{"compound": "Ti2MnRh", "space_group": "P4/mmm", "method": "PET-OMat-S (machine-learned potential)", "elastic constant C44 [GPa]": 64.33, "ν (Hill average)": 0.314, "polycrystalline longitudinal sound velocity [km/s]": 6.202, "polycrystalline transverse sound velocity [km/s]": 3.232, "Debye temperature from elastic wave velocities [K]": 446.8}